Relaxed structures from a DFT study of interstitial V at the 90° Shockley partial in Si (Fd-3m)

They can include metastable forms and reference structures, such as a clean host or a free molecule. Learned potentials proposed many of the starting structures, and made any amorphous part.

The defect in the dipole's cell (Si576V, charge +1, net moment 4 μB), relaxed in r2SCAN:
577
Lattice="18.8602 -18.9094 0.0129 21.0645 18.9094 -0.0214 0 0 15.3992" pbc="T T T"
Si 19.644 -16.151 0.018
Si 21.831 -15.349 0.019
Si 21.742 -12.992 0.013
Si 17.31 -12.198 0.013
Si 23.926 -12.162 0.012
Si 10.545 -9.851 0.029
Si 17.268 -9.834 0.011
Si 23.9 -9.821 0.008
Si 19.493 -9.05 0.011
Si 19.521 -6.69 0.011
Si 26.126 -6.702 0
Si 8.258 -5.88 0.011
Si 15.072 -5.895 0.006
Si 21.748 -5.903 0.008
Si 28.339 -5.937 0.022
Si 28.381 -3.592 0.028
Si 15.168 -3.529 0.004
Si 21.851 -3.544 0.008
Si 3.679 -2.757 0.02
Si 17.442 -2.756 0.004
Si 24.086 -2.756 -0.001
Si 17.738 -0.407 0.013
Si 1.083 0.396 0.029
Si 19.976 0.397 -0.006
Si 20.257 2.747 0.004
Si 34.025 2.703 -0.002
Si 7.341 2.79 0.001
Si 13.744 2.894 0.016
Si 29.335 3.401 0.031
Si 22.506 3.543 0.002
Si 36.234 3.547 0.004
Si 15.953 3.605 0.006
Si 16.014 5.94 0.009
Si 22.611 5.901 0.003
Si 18.224 6.711 0.002
Si 24.855 6.681 0.006
Si 31.618 6.657 -0.011
Si 24.888 9.047 0.004
Si 11.643 9.061 -0.01
Si 18.246 9.057 0.004
Si 13.848 9.824 0.025
Si 20.453 9.85 -0.002
Si 27.123 9.83 0.017
Si 20.42 12.205 -0.004
Si 27.102 12.207 0.004
Si 16.019 12.94 -0.011
Si 22.629 12.995 -0.005
Si 22.536 15.354 -0.007
Si 18.105 16.132 -0.011
Si 3.349 -0.398 0.081
Si 7.63 0.427 0.072
Si 13.826 12.157 0.057
Si 30.595 -2.861 0.156
Si 13.349 0.613 0.263
Si 31.141 -0.617 0.655
Si 11.136 0.616 1.254
Si 33.341 -0.604 1.662
Si 11.72 -3.421 1.807
Si 10.579 2.867 1.76
Si 16.331 -16.149 1.941
Si 18.53 -15.345 1.944
Si 18.43 -12.989 1.938
Si 25.026 -12.96 1.923
Si 13.98 -12.222 1.94
Si 20.636 -12.198 1.937
Si 13.904 -9.836 1.933
Si 20.6 -9.843 1.933
Si 27.187 -9.821 1.907
Si 16.147 -9.053 1.939
Si 29.405 -9.098 1.926
Si 22.807 -9.045 1.934
Si 29.4 -6.778 1.932
Si 16.171 -6.678 1.942
Si 22.832 -6.695 1.932
Si 9.435 -6.626 1.933
Si 18.418 -5.904 1.938
Si 25.047 -5.917 1.925
Si 11.688 -5.82 1.871
Si 25.131 -3.567 1.927
Si 4.833 -3.532 1.949
Si 18.519 -3.541 1.94
Si 33.748 -2.896 1.929
Si 20.77 -2.752 1.93
Si 14.058 -2.7 1.909
Si 27.582 -0.451 1.88
Si 21.044 -0.401 1.912
Si 23.316 0.387 1.862
Si 37.712 0.4 1.914
Si 23.613 2.736 1.916
Si 4.077 2.76 1.934
Si 16.966 2.756 1.936
Si 32.753 3.366 1.921
Si 19.192 3.546 1.932
Si 25.906 3.486 1.908
Si 6.228 3.607 1.905
Si 12.713 3.73 1.921
Si 32.835 5.844 1.923
Si 19.294 5.901 1.928
Si 25.98 5.859 1.917
Si 12.735 6.037 1.931
Si 14.949 6.739 1.934
Si 21.518 6.698 1.927
Si 8.343 6.766 1.862
Si 28.271 9.04 1.941
Si 14.953 9.066 1.945
Si 21.552 9.058 1.926
Si 17.152 9.847 1.929
Si 23.776 9.848 1.926
Si 17.116 12.19 1.927
Si 23.753 12.213 1.924
Si 19.308 12.988 1.922
Si 25.976 13.011 1.927
Si 19.211 15.339 1.915
Si 21.397 16.142 1.916
Si 21.084 18.501 1.926
Si 9.429 -9.028 1.95
Si 31.592 -6.014 2.02
Si 27.347 -2.805 1.957
Si 7.057 -2.705 1.957
Si 14.53 -0.372 2.009
Si 4.48 0.413 2.001
Si 16.748 0.402 1.96
Si 30.401 2.517 2.026
V 30.49 5.008 1.968
Si 28.232 6.642 1.962
Si 31.575 -3.689 2.089
Si 6.793 -0.339 2.107
Si 29.784 0.256 2.34
Si 11.234 -0.34 3.462
Si 34.253 0.337 3.676
Si 9.469 3.682 3.695
Si 26.09 -9.073 3.839
Si 12.793 -6.626 3.827
Si 24.073 -2.762 3.848
Si 10.66 -2.647 3.755
Si 24.289 -0.407 3.824
Si 36.568 -0.416 3.784
Si 1.104 0.404 3.846
Si 26.509 0.364 3.778
Si 33.994 2.707 3.834
Si 13.685 2.783 3.827
Si 22.522 3.54 3.843
Si 36.22 3.53 3.836
Si 22.626 5.903 3.845
Si 9.451 6.007 3.764
Si 24.873 6.686 3.841
Si 18.235 9.038 3.85
Si 24.906 9.062 3.845
Si 20.412 12.194 3.848
Si 27.145 12.257 3.847
Si 22.618 12.986 3.846
Si 22.519 15.342 3.841
Si 18.108 16.145 3.838
Si 19.65 -16.147 3.87
Si 21.835 -15.343 3.87
Si 15.086 -13.015 3.878
Si 21.737 -12.993 3.863
Si 17.305 -12.21 3.864
Si 23.929 -12.196 3.858
Si 10.547 -9.857 3.865
Si 23.891 -9.853 3.856
Si 17.268 -9.845 3.861
Si 19.493 -9.059 3.859
Si 12.78 -9.026 3.853
Si 19.522 -6.7 3.857
Si 26.091 -6.746 3.85
Si 28.307 -6.046 3.854
Si 15.057 -5.867 3.865
Si 21.746 -5.906 3.856
Si 8.321 -5.799 3.868
Si 28.326 -3.74 3.866
Si 21.847 -3.551 3.851
Si 34.818 -3.612 3.879
Si 15.128 -3.49 3.87
Si 8.31 -3.385 3.856
Si 3.654 -2.766 3.865
Si 17.422 -2.742 3.866
Si 3.336 -0.406 3.871
Si 17.723 -0.393 3.921
Si 13.431 0.426 3.901
Si 19.994 0.396 3.871
Si 20.271 2.747 3.853
Si 26.977 2.697 3.863
Si 7.296 2.892 3.857
Si 15.902 3.554 3.857
Si 15.992 5.906 3.858
Si 18.207 6.688 3.852
Si 31.621 6.652 3.87
Si 11.643 6.772 3.852
Si 11.638 9.091 3.858
Si 13.856 9.815 3.877
Si 20.443 9.839 3.851
Si 27.143 9.864 3.856
Si 13.841 12.138 3.909
Si 16.019 12.955 3.861
Si 30.463 -2.885 4.028
Si 29.316 3.413 3.993
Si 29.312 5.85 4.001
Si 7.704 0.602 4.124
Si 29.898 -0.642 4.561
Si 9.908 0.607 5.124
Si 27.682 -0.623 5.529
Si 10.446 2.851 5.628
Si 11.711 -3.431 5.74
Si 33.418 -0.433 5.711
Si 37.698 0.394 5.705
Si 8.358 6.746 5.714
Si 21.104 18.509 5.743
Si 16.304 -16.157 5.789
Si 18.511 -15.357 5.793
Si 18.42 -12.999 5.794
Si 25.024 -12.946 5.797
Si 13.947 -12.201 5.789
Si 20.628 -12.208 5.79
Si 20.589 -9.853 5.787
Si 13.919 -9.827 5.775
Si 27.195 -9.831 5.76
Si 22.797 -9.062 5.78
Si 29.4 -9.068 5.794
Si 9.431 -9.041 5.797
Si 16.155 -9.045 5.783
Si 16.182 -6.678 5.779
Si 22.816 -6.716 5.782
Si 29.397 -6.746 5.802
Si 9.435 -6.64 5.788
Si 31.602 -6.006 5.844
Si 18.427 -5.905 5.781
Si 25.026 -5.948 5.776
Si 11.682 -5.828 5.766
Si 25.083 -3.613 5.778
Si 4.818 -3.55 5.781
Si 18.532 -3.546 5.779
Si 27.292 -2.905 5.77
Si 20.781 -2.752 5.779
Si 33.705 -2.796 5.782
Si 7.027 -2.708 5.772
Si 14.019 -2.694 5.819
Si 21.061 -0.403 5.79
Si 4.318 0.408 5.822
Si 16.589 0.408 5.845
Si 23.3 0.401 5.772
Si 16.954 2.75 5.784
Si 23.599 2.75 5.777
Si 4.081 2.772 5.783
Si 19.189 3.539 5.775
Si 25.876 3.523 5.779
Si 32.868 3.509 5.789
Si 6.237 3.629 5.801
Si 12.659 3.583 5.754
Si 12.703 5.928 5.762
Si 19.294 5.898 5.775
Si 25.951 5.89 5.783
Si 32.793 5.878 5.782
Si 14.915 6.695 5.784
Si 21.521 6.689 5.772
Si 14.936 9.034 5.799
Si 21.552 9.049 5.773
Si 28.255 9.073 5.792
Si 17.143 9.816 5.776
Si 23.777 9.835 5.772
Si 17.12 12.158 5.772
Si 23.749 12.2 5.768
Si 19.304 12.987 5.771
Si 25.969 12.995 5.771
Si 19.215 15.345 5.765
Si 21.403 16.146 5.766
Si 31.581 -3.684 5.9
Si 6.527 -0.373 5.884
Si 14.266 -0.333 5.947
Si 30.649 2.679 5.889
Si 28.191 6.692 5.867
Si 31.236 0.368 6.176
Si 9.814 -0.373 7.309
Si 26.769 0.327 7.542
Si 10.408 -2.68 7.597
Si 24.447 -0.414 7.64
Si 34.519 0.369 7.601
Si 9.465 3.675 7.587
Si 9.443 5.997 7.641
Si 19.643 -16.151 7.719
Si 21.831 -15.349 7.719
Si 15.076 -12.996 7.718
Si 21.741 -12.992 7.715
Si 17.297 -12.2 7.718
Si 23.925 -12.162 7.713
Si 10.552 -9.861 7.72
Si 17.265 -9.836 7.714
Si 23.9 -9.821 7.708
Si 19.49 -9.052 7.712
Si 12.787 -9.049 7.7
Si 26.107 -9.04 7.685
Si 12.816 -6.664 7.677
Si 19.52 -6.692 7.712
Si 26.127 -6.701 7.7
Si 8.258 -5.881 7.712
Si 15.072 -5.894 7.706
Si 21.747 -5.903 7.708
Si 28.34 -5.935 7.722
Si 28.383 -3.59 7.73
Si 34.809 -3.635 7.684
Si 8.185 -3.508 7.7
Si 15.168 -3.529 7.704
Si 21.85 -3.544 7.708
Si 3.679 -2.756 7.72
Si 17.442 -2.756 7.704
Si 24.085 -2.756 7.701
Si 17.738 -0.406 7.712
Si 36.728 -0.412 7.663
Si 1.082 0.396 7.73
Si 19.976 0.397 7.694
Si 20.259 2.747 7.704
Si 27.022 2.687 7.665
Si 34.022 2.703 7.715
Si 7.341 2.79 7.701
Si 13.744 2.894 7.716
Si 29.328 3.427 7.742
Si 22.51 3.542 7.703
Si 36.229 3.549 7.705
Si 15.954 3.605 7.706
Si 29.368 5.824 7.733
Si 16.015 5.94 7.708
Si 22.609 5.901 7.704
Si 31.611 6.648 7.702
Si 11.647 6.739 7.682
Si 18.225 6.711 7.701
Si 24.85 6.68 7.713
Si 24.888 9.046 7.704
Si 11.644 9.06 7.69
Si 18.246 9.057 7.704
Si 13.849 9.823 7.724
Si 20.453 9.849 7.697
Si 27.12 9.836 7.721
Si 20.42 12.205 7.695
Si 27.101 12.211 7.703
Si 16.02 12.94 7.688
Si 22.629 12.995 7.694
Si 22.536 15.354 7.692
Si 18.105 16.133 7.689
Si 3.348 -0.398 7.781
Si 7.63 0.427 7.772
Si 13.827 12.156 7.758
Si 30.596 -2.856 7.855
Si 13.349 0.613 7.962
Si 31.137 -0.613 8.362
Si 11.136 0.616 8.954
Si 33.341 -0.608 9.36
Si 11.72 -3.422 9.506
Si 10.579 2.867 9.459
Si 16.328 -16.148 9.641
Si 18.528 -15.345 9.644
Si 18.425 -12.989 9.64
Si 25.027 -12.96 9.622
Si 13.9 -12.253 9.639
Si 20.632 -12.198 9.637
Si 13.895 -9.861 9.631
Si 20.599 -9.842 9.633
Si 27.188 -9.821 9.606
Si 16.135 -9.061 9.64
Si 29.405 -9.098 9.625
Si 9.431 -9.038 9.645
Si 22.807 -9.043 9.634
Si 29.4 -6.779 9.632
Si 16.168 -6.685 9.642
Si 22.834 -6.693 9.632
Si 9.436 -6.634 9.632
Si 18.415 -5.907 9.638
Si 25.05 -5.912 9.625
Si 11.688 -5.821 9.57
Si 25.139 -3.56 9.627
Si 4.833 -3.531 9.649
Si 18.517 -3.544 9.64
Si 33.748 -2.898 9.627
Si 20.768 -2.753 9.63
Si 14.057 -2.7 9.608
Si 21.043 -0.401 9.612
Si 27.61 -0.433 9.583
Si 23.315 0.388 9.563
Si 37.71 0.401 9.614
Si 23.618 2.737 9.616
Si 4.077 2.76 9.634
Si 16.967 2.755 9.635
Si 32.733 3.384 9.628
Si 19.193 3.546 9.631
Si 25.911 3.488 9.612
Si 6.228 3.607 9.605
Si 12.713 3.729 9.621
Si 32.725 5.799 9.623
Si 19.292 5.901 9.628
Si 25.984 5.864 9.62
Si 12.735 6.036 9.63
Si 14.95 6.738 9.634
Si 21.515 6.698 9.627
Si 8.344 6.766 9.561
Si 28.267 9.032 9.637
Si 14.953 9.066 9.645
Si 21.551 9.058 9.626
Si 17.152 9.847 9.628
Si 23.776 9.848 9.625
Si 17.117 12.19 9.626
Si 23.753 12.213 9.623
Si 19.308 12.988 9.622
Si 25.975 13.013 9.627
Si 19.211 15.338 9.614
Si 21.396 16.142 9.615
Si 21.082 18.501 9.626
Si 31.592 -6.013 9.719
Si 27.356 -2.79 9.657
Si 7.057 -2.706 9.657
Si 14.53 -0.372 9.709
Si 4.48 0.413 9.701
Si 16.747 0.401 9.66
Si 30.385 2.641 9.727
Si 28.244 6.632 9.66
Si 31.575 -3.689 9.788
Si 6.793 -0.339 9.807
Si 29.806 0.335 10.02
Si 11.234 -0.341 11.162
Si 34.253 0.331 11.376
Si 9.469 3.682 11.395
Si 26.09 -9.072 11.538
Si 12.778 -9.029 11.547
Si 26.093 -6.745 11.549
Si 12.793 -6.63 11.525
Si 24.073 -2.762 11.547
Si 10.659 -2.648 11.454
Si 24.291 -0.408 11.522
Si 36.566 -0.42 11.483
Si 1.104 0.403 11.545
Si 26.509 0.365 11.474
Si 33.991 2.698 11.521
Si 13.686 2.783 11.527
Si 22.521 3.539 11.542
Si 36.213 3.53 11.534
Si 22.621 5.903 11.545
Si 9.451 6.007 11.463
Si 24.866 6.686 11.536
Si 18.235 9.038 11.55
Si 24.906 9.062 11.544
Si 27.144 9.868 11.548
Si 20.412 12.194 11.547
Si 27.144 12.259 11.546
Si 22.618 12.985 11.546
Si 22.518 15.341 11.54
Si 18.108 16.144 11.537
Si 19.65 -16.147 11.568
Si 21.835 -15.343 11.57
Si 15.066 -13.013 11.558
Si 21.738 -12.993 11.561
Si 17.29 -12.213 11.562
Si 23.929 -12.195 11.556
Si 10.55 -9.869 11.564
Si 23.892 -9.853 11.555
Si 17.264 -9.849 11.559
Si 19.49 -9.061 11.558
Si 19.521 -6.701 11.556
Si 28.307 -6.044 11.553
Si 15.055 -5.869 11.564
Si 21.746 -5.906 11.555
Si 8.322 -5.802 11.565
Si 28.329 -3.737 11.562
Si 21.847 -3.552 11.551
Si 34.818 -3.613 11.578
Si 15.127 -3.492 11.569
Si 8.311 -3.387 11.555
Si 3.654 -2.766 11.565
Si 17.421 -2.743 11.566
Si 3.335 -0.406 11.57
Si 17.722 -0.393 11.621
Si 13.431 0.425 11.601
Si 19.993 0.395 11.571
Si 20.27 2.747 11.553
Si 26.982 2.692 11.571
Si 7.296 2.892 11.556
Si 15.902 3.554 11.556
Si 29.361 5.814 11.603
Si 15.991 5.906 11.559
Si 31.608 6.637 11.556
Si 18.206 6.688 11.552
Si 11.643 6.772 11.551
Si 11.638 9.091 11.558
Si 13.856 9.815 11.577
Si 20.443 9.839 11.551
Si 13.84 12.138 11.609
Si 16.018 12.954 11.561
Si 30.463 -2.875 11.722
Si 29.317 3.416 11.674
Si 7.704 0.602 11.823
Si 29.905 -0.625 12.226
Si 9.908 0.607 12.824
Si 27.693 -0.62 13.218
Si 10.446 2.851 13.327
Si 11.71 -3.432 13.439
Si 33.416 -0.437 13.412
Si 37.698 0.392 13.403
Si 8.358 6.746 13.413
Si 21.104 18.508 13.442
Si 16.304 -16.158 13.483
Si 18.511 -15.358 13.491
Si 18.421 -12.999 13.485
Si 25.025 -12.946 13.495
Si 13.942 -12.205 13.484
Si 20.628 -12.208 13.487
Si 20.59 -9.853 13.485
Si 13.917 -9.829 13.469
Si 27.195 -9.83 13.459
Si 22.797 -9.061 13.479
Si 29.4 -9.068 13.493
Si 9.43 -9.046 13.489
Si 16.153 -9.047 13.481
Si 16.181 -6.68 13.478
Si 22.817 -6.715 13.481
Si 29.397 -6.746 13.501
Si 9.434 -6.643 13.488
Si 31.601 -6.004 13.543
Si 18.426 -5.906 13.48
Si 25.027 -5.947 13.474
Si 11.682 -5.83 13.463
Si 4.818 -3.551 13.481
Si 25.087 -3.612 13.476
Si 18.531 -3.547 13.478
Si 27.296 -2.902 13.466
Si 20.781 -2.753 13.478
Si 33.705 -2.799 13.482
Si 7.027 -2.708 13.471
Si 14.018 -2.694 13.518
Si 21.061 -0.403 13.489
Si 4.319 0.407 13.522
Si 16.588 0.407 13.544
Si 23.299 0.4 13.469
Si 16.953 2.749 13.483
Si 23.595 2.749 13.478
Si 4.081 2.771 13.482
Si 19.188 3.539 13.475
Si 25.87 3.521 13.474
Si 32.861 3.497 13.476
Si 6.238 3.629 13.5
Si 12.659 3.583 13.453
Si 12.703 5.928 13.462
Si 19.292 5.898 13.476
Si 25.948 5.886 13.475
Si 32.788 5.865 13.472
Si 14.915 6.695 13.484
Si 21.519 6.689 13.472
Si 28.191 6.689 13.453
Si 14.936 9.035 13.498
Si 21.552 9.049 13.473
Si 28.253 9.071 13.484
Si 17.143 9.816 13.476
Si 23.777 9.835 13.471
Si 17.119 12.158 13.472
Si 23.749 12.2 13.468
Si 19.304 12.987 13.47
Si 25.97 12.994 13.471
Si 19.215 15.344 13.465
Si 21.403 16.146 13.466
Si 31.579 -3.681 13.594
Si 6.527 -0.374 13.583
Si 14.266 -0.333 13.646
Si 30.642 2.669 13.575
Si 31.23 0.361 13.868
Si 9.814 -0.373 15.009
Si 26.773 0.325 15.231
Si 10.408 -2.68 15.297
Si 24.448 -0.413 15.336
Si 34.52 0.365 15.3
Si 9.465 3.675 15.287
Si 29.312 5.853 15.341
Si 9.442 5.997 15.34
Si 15.094 -12.999 15.399
Si 12.788 -9.05 15.396
Si 26.107 -9.041 15.384
Si 12.814 -6.663 15.376
Si 34.808 -3.634 15.384
Si 8.185 -3.507 15.399
Si 36.729 -0.413 15.362
Si 27.017 2.689 15.364
Si 11.646 6.739 15.382
